According to OFR2, a Br substitutional on S (site 1 of 2) in Sn$_{4}$AsSeS$_{2}$ (space group P2/m) (1 out of 8) has a N(E) within ~0.4 eV of E$_{F}$ of 0.317 states/eV per atom.